Calculated properties

With r²SCAN+rVV10//rev-vdW-DF2, we obtain for the reaction cyclo[C(CHCH2)CHCHCHCH]* → cyclo[C(CHCH)CHCHCHCH]* + H* on Ir(111) (remark: the same calculation in rev-vdW-DF2 missed its lab check) an activation barrier from the adsorbed reactant of 0.63 eV.